DFT results

PBEsol+DMFT predicts that Sc2ZrTiIn2 (space group P-3m1) has a largest lasting moment of a d shell in the paramagnet of 1.494 μB and a largest instantaneous moment of a d shell of 2.064 μB.
DFT-r2SCAN gives Ti2PdRhZn2In2 (space group P-4m2, #115) a formation energy of -0.42 eV per atom.